First-principles data

Task: estimate the DFT-PBEsol result for a neutral vacancy on the Ca sublattice in CaAg2 (Imma, no. 74) (24-atom host supercell).
Answer: DOS within ~0.4 eV of EF 0.370 states/eV per atom

Task: estimate the DFT-r2SCAN result for a neutral vacancy on the Hf sublattice (site 1 of 3) in ScHf5N6 (C2/m, no. 12) (36-atom host supercell).
Answer: DOS within ~0.4 eV of EF 0.196 states/eV per atom

Q: What does DFT (LDA) give for a neutral O vacancy (6-fold site) in MgCuO2 (Cmme) (32-atom cell)?
A: The DOS within ~0.4 eV of EF is 0.267 states/eV per atom.

Q: What does PBEsol+SOC give for Ga substituting for Pd in δ-Pd2Al3 (P-3m1) (1 in 12)?
A: The DOS within ~0.4 eV of EF is 0.220 states/eV per atom.

Q: What does DFT-HSE06 give for neutral antisite Co on the Cr sublattice in CoCrFeO4 (Imma, no. 74) (28-atom host supercell) (remark: not the ground state)?
A: The DOS within ~0.4 eV of EF is 0.024 states/eV per atom, the spin polarization near the Fermi level is -79.31 %, the net magnetic moment of the simulation cell (spin only) is 45 μ_B and the max. atomic spin moment ms is 4.032 μ_B.

Task: estimate the HSE03 result for C on the P site in BaV2P2 (I4/mmm, no. 139) (1 out of 10).
Answer: DOS within ~0.4 eV of EF 0.509 states/eV per atom

Task: estimate the DFT-PBEsol result for a neutral vacancy on the Y sublattice (next to 2 As, 1 P and 3 Te) in Y6As2PTe3 (P-1, no. 2) (36-atom host supercell).
Answer: DOS within ~0.4 eV of EF 0.307 states/eV per atom

Q: What does DFT-HSE06 give for Pd on the Ge site in L12 Fe3Ge (1 out of 8)?
A: The DOS within ~0.4 eV of EF is 0.430 states/eV per atom, the spin polarization near the Fermi level is -43.75 % and the max. atomic spin moment ms is 3.135 μ_B.